La3In, (111) slab, about 9 Å thick by DFT-LDA => work function 3.33 eV
Al2SeS, neutral Se vacancy in a sheet, 36-atom cell by DFT (PBEsol) => height between the outermost atoms 5.123 Å, mean outward shift of the defect site's first shell of neighbours -0.282 Å, largest shift of a host atom 0.349 Å
Ti2CN (space group Pmmn), neutral V_{Ti} center (next to 2 C and 4 N), 32-atom cell by DFT (PBEsol) => mean outward shift of the defect site's first shell of neighbours 0.071 Å, largest shift of a host atom 0.085 Å
CsBC7 (space group Amm2), neutral V_{B} center, 36-atom cell by DFT (PBE) => net spin moment of the cell 1 μB, largest spin moment on one atom 0.319 μB
SnSi4C5 (space group P3m1), neutral V_{Si} center (site 1 of 4), 30-atom cell, from the pure elements by MACE-MPA-0 (machine-learned potential) => defect formation energy 5.42 eV
Mg3Cd, (111) slab, about 13 Å thick, with Sn for the outermost Cd by RPBE (remark: doubtful) => work function 3.28 eV
KNbS2(11-20) surface (space group P6_3/mmc), 3.4 Å film by MACE-MPA-0 (machine-learned potential) => surface energy 0.67 J/m2
rock-salt lutetium monosulfide by DFT (PBE) => density of states within about 0.4 eV of the Fermi level 0.409 states/eV per atom